Calculated properties

[DFT (PBEsol)] orthorhombic BrF3PdTl2 (space group Amm2, orthorhombic): frequency of the lowest Γ-point optical mode (negative values denote imaginary frequencies) = 25.12 cm-1
[SevenNet-0 (machine-learned potential)] trigonal Cd6Mg2S7Se (space group P3m1, trigonal): frequency of the lowest Γ-point optical mode (negative values denote imaginary frequencies) = 18.83 cm-1
[r²SCAN+D3(BJ)-ATM] rhombohedral AlIn3N5Sc (space group R3m, rhombohedral): frequency of the lowest Γ-point optical mode (negative values denote imaginary frequencies) = 54.98 cm-1
[PET-OMat-S (machine-learned potential)] orthorhombic Ag3Co3W2 (space group Amm2, orthorhombic): frequency of the lowest Γ-point optical mode (negative values denote imaginary frequencies) = 12.97 cm-1
[DFT-LDA] tetragonal AuCMnSc2 (space group P4/mmm, tetragonal) (remark: not the ground state; doubtful): frequency of the lowest Γ-point optical mode (negative values denote imaginary frequencies) = 95.88 cm-1
[GFN1-xTB (tight binding)] trigonal As5Ga6Sb (space group P3m1, trigonal): frequency of the lowest Γ-point optical mode (negative values denote imaginary frequencies) = 25.23 cm-1
[PET-OMat-S (machine-learned potential)] Ag5Ga3 (space group C2/m): frequency of the lowest Γ-point optical mode (negative values denote imaginary frequencies) = 33.14 cm-1
[rev-vdW-DF2] orthorhombic mercury(II) bromide (space group Cmc2_1, orthorhombic): frequency of the lowest Γ-point optical mode (negative values denote imaginary frequencies) = 14.82 cm-1
[DFT (PBEsol)] rhombohedral HgPb2S4Sn (space group R-3m, rhombohedral): frequency of the lowest Γ-point optical mode (negative values denote imaginary frequencies) = 40.65 cm-1
[GFN1-xTB (tight binding)] tetragonal AgNb8 (space group I4/mmm, tetragonal): frequency of the lowest Γ-point optical mode (negative values denote imaginary frequencies) = 60.46 cm-1
[HSE06 hybrid DFT] tetragonal CuFeHf2 (space group P4/mmm, tetragonal): frequency of the lowest Γ-point optical mode (negative values denote imaginary frequencies) = 89.46 cm-1
[PET-OMat-S (machine-learned potential)] U2Ru2Ga (space group P4/mbm): frequency of the lowest Γ-point optical mode (negative values denote imaginary frequencies) = 59.36 cm-1
[SevenNet-l3i5 (machine-learned potential)] orthorhombic BeMg4Se3Te2 (space group Imm2, orthorhombic): frequency of the lowest Γ-point optical mode (negative values denote imaginary frequencies) = 42.40 cm-1
[DFT (PBEsol)] rhombohedral F6KU (space group R-3, rhombohedral): frequency of the lowest Γ-point optical mode (negative values denote imaginary frequencies) = 58.25 cm-1
[MACE-MPA-0 (machine-learned potential)] monoclinic Se7Y2Zr2 (space group C2/m, monoclinic): frequency of the lowest Γ-point optical mode (negative values denote imaginary frequencies) = 15.50 cm-1
[MACE-MPA-0+D3(BJ) (machine-learned potential)] monoclinic BiK2O4Sb (space group C2, monoclinic): frequency of the lowest Γ-point optical mode (negative values denote imaginary frequencies) = 74.32 cm-1